We ran r2SCAN on orthorhombic Rh3CoRu3Ti [Pmm2, orthorhombic] (remark: doubtful: it includes the strain energy of another functional's geometry) and found that its energy of mixing from Rh3Co4Ti and Rh3Ru4Ti in the Pmm2 structure is 39.42 meV/atom.